compound; space group; method; result
Zr2Rh3Zn2; C2/m; DFT-r2SCAN; "interband ε2 (0.5 eV) 36; interband ε2 (0.75 eV) 37; interband ε2 (1 eV) 27; interband ε2 (1.25 eV) 28; interband ε2 (1.5 eV) 25; interband ε2 (2 eV) 19"
orthorhombic V4AlC2; Cmcm; DFT-r2SCAN; "interband ε2 (3 eV) 16; interband ε2 (5 eV) 11"
rhombohedral Mg2InAl; R-3m; DFT-r2SCAN; "interband ε2 (3 eV) 6.5; interband ε2 (5 eV) 1.1"
tetragonal YRhPdGe2; P4/nmm; DFT-r2SCAN; "interband ε2 (0.5 eV) 38; interband ε2 (0.75 eV) 42; interband ε2 (1 eV) 35; interband ε2 (1.25 eV) 27; interband ε2 (1.5 eV) 24; interband ε2 (2 eV) 14"
tetragonal La2Pd2Zn; P4/mbm; DFT-r2SCAN; "interband ε2 (3 eV) 10; interband ε2 (5 eV) 7.0"
Mg4Au3Bi; R-3m; DFT-r2SCAN; "interband ε2 (3 eV) 7.3; interband ε2 (5 eV) 3.8"
orthorhombic Ca3Al2Sn2; Immm; DFT-r2SCAN; "interband ε2 (3 eV) 15; interband ε2 (5 eV) 5.7"
tetragonal Hf2MnB2; P4/mbm; DFT-r2SCAN; "interband ε2 (3 eV) 16; interband ε2 (5 eV) 9.2"